DFT results

At the PBEsol level, BaBiCdCl [P4/nmm, tetragonal] shows a calculated VBM–CBM gap of 0.00 eV.
At the r²SCAN level, Al₂HfMgO₆ [R3, rhombohedral] shows a calculated VBM–CBM gap of 5.94 eV.